crystal, symmetry, case, method, remark, result
amorphous InGaZnO4 with a low mass density of 5.53 g cm⁻³, -, "O atom (bonded to 1 In, 1 Ga and 1 Zn; 3.31 Å from the defect) at an O vacancy (charge 0; the missing O was bonded to 1 In, 2 Ga and 1 Zn; nearest metals Zn at 1.5 Å, Ga at 1.7 Å, Ga at 2.3 Å, In at 2.4 Å and Ga at 3.7 Å)", LAK on r²SCAN geometries, such values missed their lab check; a learned potential made the glass, nuclear quadrupole coupling constant C_Q of ¹⁷O 4.59 MHz
free-standing (100) slab of polar orthorhombic (Pca21) Hf0.5Zr0.5O2 with 6 cation layers, -, "polar axis [001], Hf planes alternating with Zr planes, NH-for-O substitution at a coverage of 1 per 26 Å² on each surface", r²SCAN+rVV10, not checked against measurements, "d_1,2 (cation layers numbered from the P+ surface) 2.623 Å; d_2,3 (cation layers numbered from the P+ surface) 2.644 Å; d_3,4 (cation layers numbered from the P+ surface) 2.640 Å; d_4,5 (cation layers numbered from the P+ surface) 2.644 Å; d_5,6 (cation layers numbered from the P+ surface) 2.637 Å"
gaseous CoF(NH2)⁺, -, "quintet, cation of: amidofluorocobalt", PBE0-D3(BJ)//ωB97X-D3(BJ), "the triplet is spin-contaminated, so the true gap may differ much; a ground state's spin is unsure", triplet energy relative to the quintet (without ZPE) 0.07 eV
rutile SnO2, P42/mnm, "Al on Sn's site next to Sb on Sn's site, charge 0, atom: Al with 6 O at 1.93 to 2.02 Å, part of the defect", HSE06 ΔSCF on r²SCAN geometries, "such values missed their lab check, which had only other elements", Al 2p core-level binding energy shift relative to substitutional Al on the Sn site in charge state -1 0.57 eV
tetragonal (P42/nmc) ZrO2 with Sc on 6.25% of the cation sites and compensating vacancies on 1.56% of the O sites, -, "clamped to the polar phase's (111) plane at +2% biaxial strain, in its own lowest orientation, one quasi-random Zr30Sc2O63 cell", HSE06 on r²SCAN+rVV10 geometries, "not checked against measurements; the tetragonal cell is distorted, and is tetragonal only on average", "highest occupied state relative to that of the polar Pca2_1 film (anion alignment) -0.07 eV; CBM relative to the polar Pca21 film's CBM, anion-aligned 0.36 eV"
Zr3Cu4Si2 (zirconium copper silicide), P-62m, after r2SCAN structural relaxation, r2SCAN, -, "ρ₀λ product along a (constant mean free path approximation) 32.0 ×10⁻¹⁶ Ω m²; ρλ along the c axis at constant λ 29.4 ×10⁻¹⁶ Ω m²; product of bulk resistivity and electron mean free path ρ0λ (constant λ, conductivity averaged over directions) 31.1 ×10⁻¹⁶ Ω m²"
anatase TiO2 co-doped with 1 Al and 1 Ta on Ti sites per 16 formula units, -, "most stable arrangement identified, cell fully relaxed at 0 GPa", PBEsol, the same calculation in r2SCAN+rVV10 missed its lab check; these methods wrongly put other TiO2 phases below rutile, energy difference ΔE relative to the rutile structure -46.6 meV per formula unit
bare W(110) surface, -, "reaction Hf(NMe2)4 → C8H23HfN4* + H* (by C-H scission; Hf(NMe2)4 = tetrakis(dimethylamido)hafnium) at a full inhibitor layer of (diethylamino)trimethylsilane (bound by SiMe3(NEt2) → SiC7H18N* + ½ H2; 2.0 per nm²), less one molecule per cell,, 1.48 nm² surface unit cell, gas-phase pressure of 10 Pa", transition-state theory on r²SCAN+rVV10, not checked against measurements; an unconfirmed saddle; with estimated vibrations, "Arrhenius activation energy of the surface reaction starting from the adsorbed state at 250 °C 0.21 eV; log10 of the pre-exponential factor for the reaction from the adsorbed state in s⁻¹ at 250 °C 13.1; common logarithm of the forward reaction rate coefficient (per second, from the adsorbed state) at 250 °C 11.1; base-10 logarithm of the reverse rate coefficient in s⁻¹ at 250 °C 0.8; log10 of the reactive uptake coefficient at 250 °C 0.0"
"free-standing HfO2 slab (parent phase: monoclinic P21/c, orientation: (-101), cation layers: 8)", -, "surface oxygen replaced by fluorine (2 F per O), 2 O exchanged per side per 35 Å²", one-shot HSE06 on r²SCAN+rVV10 orbitals and geometries, not checked against measurements; the k-mesh can miss a band edge, mean ionization potential (IP) of the top and bottom surfaces 10.04 eV; average electron affinity (EA) of the top and bottom surfaces 4.14 eV; calculated energy band gap (counting any surface states) 5.90 eV
gaseous FeF(CO), -, name: carbonylfluoroiron, ωB97M-V//ωB97X-D3(BJ), not checked against measurements, IE_ad 7.81 eV
gaseous Fe(CO)3(NMe3)⁺, -, "quartet, cation of: tricarbonyl(trimethylamine)iron", B2GP-PLYP-D3(BJ)//ωB97X-D3(BJ), a ground state's spin is unsure, ΔEel(quartet → doublet) -0.05 eV
clean Si(100)-p(2×2) with buckled dimers, -, "surface Si atom (bonded to 3 Si, and to C of the adsorbate; 0.4 Å below the adsorbate-free surface's top heavy atom) beside intact adsorbed CO2, areal coverage of 0.85 per square nanometer", r²SCAN+rVV10, -, Si-Si bond length (min) 2.33 Å; maximum Si–Si bond length 2.34 Å; interatomic distance of the Si-C bond (substrate to adsorbate) 1.99 Å
electron-impact fragmentation of ZrO(OH)2 gas into the positive ion ZrO(OH)⁺ and the negative ion OH⁻, -, -, r²SCAN-D4//ωB97X-D3(BJ), not checked against measurements, 0 K thermochemical threshold energy 10.18 eV
gaseous Ti(N(CH3)2)3(CH3), -, -, ωB97X-D3(BJ), -, magnitude of the dipole moment 1.30 D
pair of neutral He and Cd atoms in vacuum, -, lowest electronic state identified, scalar-relativistic r²SCAN, -, highest occupied one-electron energy level at an internuclear separation of 2.2 Å -5.45 eV; highest occupied one-electron energy level at an internuclear separation of 2.4 Å -5.57 eV; highest occupied one-electron energy level at an internuclear separation of 2.6 Å -5.65 eV; highest occupied one-electron energy level at an internuclear separation of 2.8 Å -5.71 eV; highest occupied one-electron energy level at an internuclear separation of 3 Å -5.76 eV; highest occupied one-electron energy level at an internuclear separation of 3.25 Å -5.79 eV
gas-phase reaction Mg(OiPr)2 + NH3 → Mg(NH2)(OiPr) + iPrOH, -, -, r²SCAN-D4//PBE0-D3(BJ), not checked against measurements; the saddle lies below the separated products; the reactants first form a complex; the barrier from the reactants' complex may be much higher, "enthalpy of activation, ΔH‡, at T = 298 K for a single step, with separated reactants as the zero of enthalpy -45.9 kJ/mol"
gallium monophosphide, F-43m, "Sb_P at the (110) APB, boundary with a lateral offset from the ideal structure, 0 charge state, energy at its bulk site set to zero", r²SCAN (VASP), not checked against measurements; the reference site may not be converged, site energy at 1.0 Å from the fault center with 1 P and 3 Ga neighbors -0.201 eV; E_site at d = 2.9 Å from the fault center (next to 4 Ga) 0.095 eV; E_site at d = 4.8 Å from the fault center (next to 4 Ga) -0.027 eV; E_site at d = 6.8 Å from the fault center (next to 4 Ga) 0.081 eV
gas-phase dissociative electron attachment e⁻ + InMe(OH2) → InMe⁻ + H2O, -, -, ωB97M-V//ωB97X-D3(BJ), not checked against measurements, 0 K thermochemical threshold energy 0.13 eV
"calcium- and zirconium-codoped wurtzite GaN, with 8.33% and 8.33% of cation sites occupied, respectively", -, "(0001) layer biaxially strained by -2%, one Ga40Ca4Zr4N48 quasirandom cell, no configurational averaging", r²SCAN+rVV10, -, "mean Ga charge state from Bader partitioning, positive for electron loss 1.65 e; mean Ca charge state from Bader partitioning, positive for electron loss 1.45 e; mean Zr charge state from Bader partitioning, positive for electron loss 2.30 e; mean N charge state from Bader partitioning, positive for electron loss -1.69 e"
bare Ru(0001) surface, -, "reaction SiMe2Cl2 → SiC2H6* + Cl* + Cl* (SiMe2Cl2 = dichlorodimethylsilane), A = 1.01 nm² per cell", rev-vdW-DF2//r²SCAN+rVV10, not checked against measurements, "ΔE_rxn (separated reactants → adsorbed products, surface annealed) -2.92 eV"
formation of the MoCl(CO)⁺/Cl⁻ ion pair in electron collisions with free MoCl2(CO) molecules, -, -, PBE0-D3(BJ)//ωB97X-D3(BJ), not checked against measurements; a ground state's spin is unsure, 0 K thermochemical threshold energy 8.09 eV
first transition state in the aqueous cleavage of the Si-N bond of Si(NHSiH3)(NH2)2-NH2 (a cluster model of silicon nitride) by acid hydrolysis with H3O⁺, -, "3 further explicit waters, etchant at 1 mol/L, associative path; at this point: Si-O forms", B3LYP-D4/C-PCM, -, distance between the central Si and the leaving N 1.900 Å; imaginary-mode frequency νi (magnitude) 99 cm^-1; forming Si–O bond distance 2.449 Å; angle between the incoming and leaving groups at the reaction center 174 °
the reaction Zn(C2H5)2F* → Zn(C2H5)F* + C2H5* on Mo(110), -, -, optB88-vdW//rev-vdW-DF2, "the same calculation in rev-vdW-DF2 missed its lab check; a bond is so stretched that an adsorbate may be little more than its pieces; only an estimate, as no saddle converged", energy barrier for the surface reaction from the adsorbed initial state 0.13 eV
5-layer stack of WS2 in AbA BcB AbA BcB CaC stacking, -, "stacking listed bottom to top, anions in uppercase", rev-vdW-DF2, not checked against measurements, separation of the closest atomic planes of layers 1 and 2 (numbered bottom to top) 3.051 Å; separation of the closest atomic planes of layers 2 and 3 (numbered bottom to top) 3.050 Å; separation of the closest atomic planes of layers 3 and 4 (numbered bottom to top) 3.050 Å; separation of the closest atomic planes of layers 4 and 5 (numbered bottom to top) 3.051 Å